crystal, space group, method, DOS at the Fermi level [per eV per atom]
InAu₆La, "Pmm2, no. 25", r2SCAN, 0.36
Rh₃MgSi₇, "R-3c, no. 167", r2SCAN, 0.24
Co2Rh7, P-31m, r2SCAN, 1.05
Sr3Pd3Cu2, Cmcm, r2SCAN, 0.42
SnPd₆Sr₂As, "R-3m, no. 166", r2SCAN, 0.42
Hf6CrIn2, P-62m, r2SCAN, 0.80
ordered HfAs₀.₅P₀.₅, "P6₃/mmc, no. 194", r2SCAN, 0.23
MgPdAgGa, F-43m, r2SCAN, 0.29
ScPd7Au4, P-1, r2SCAN, 0.33
Al₄Au₄Sr₃, "Immm, no. 71", r2SCAN, 0.41
ordered Ba₀.₇₅Sr₀.₂₅Pd₂, "R3m, no. 160", r2SCAN, 0.28
Ba3Mg7In2, P2/m, r2SCAN, 0.62
Al₃Pd₄Ca₂, "Cmce, no. 64", r2SCAN, 0.39
Zn₁₃Sr, "Fm-3c, no. 226", r2SCAN, 0.15
GaPdBaGe₂, "I-4m2, no. 119", r2SCAN, 0.30
Sn₂FeSc₂, "C2/m, no. 12", r2SCAN, 0.49
RuPt5, C2/m, r2SCAN, 1.40
Al₂AuZr₂, "C2/m, no. 12", r2SCAN, 0.42
YSi₃, "I4/mmm, no. 139", r2SCAN, 0.34
LaAgSn2, Cmcm, r2SCAN, 0.33
Al₂RhTi₃C, "Fd-3m, no. 227", r2SCAN, 0.55
RhTa₂Ti₅, "Fmm2, no. 42", r2SCAN, 1.28
Ga₄Mn₂Hf₃, "C2/m, no. 12", r2SCAN, 0.45
ZnFeY₃, "C2/m, no. 12", r2SCAN, 0.73
IrRhNiSc, "Pmmm, no. 47", r2SCAN, 0.91
InAgPtBa, "R3m, no. 160", r2SCAN, 0.51
Cu6CoGeS8, F-43m, r2SCAN, 0.59
Al₃Pd₂Mg₂, "C2/m, no. 12", r2SCAN, 0.26
AlPd₆W, "P4/mmm, no. 123", r2SCAN, 0.53
Pt₃ZnO₈, "R-3m, no. 166", r2SCAN+rVV10, 0.26
PdLa₄PTe₂, "P2/m, no. 10", r2SCAN+rVV10, 0.69
In₃Rh₂Zr₃, "P-62m, no. 189", r2SCAN, 0.37